Formula, Space group, Case, Method, Theoretical E_gap [eV]
Ca3MgCuAg, I4/mmm, -, LDA, 0.0
BiTaSe4, I41/a, -, HSE06, 1.1
Ag3As2O8Sc, #12, at 2 gigapascals, M06-2X, 6.1
GaBP2, P-4m2, -0.8% uniaxial strain along [100], HSE06, 1.1